Calculated properties

Calculations on L21 InAu2Tb with LDA yield a DOS within ~0.2 eV of E_F of 2.470 states/eV per atom, an average Fermi velocity of 1.502 10⁵ m/s, a spin polarization near E_F of -82.50 % and a largest local magnetic moment (spin contribution) of 5.838 μB.
With r²SCAN, we obtain for BiLiK2Cl6 (space group P4/mmm) a calculated bandgap of 1.88 eV.
With PET-OMat-S (machine-learned potential), we obtain for Li2BiNbO6 (space group R3) (+1% uniaxial strain along [0001]) a volume of 11.6 Å³/atom.
With GGA-PBEsol, we obtain for CuZn2Te3 (space group P3m1) (at 2 GPa) a DOS within ~0.2 eV of E_F of 0.371 states/eV per atom.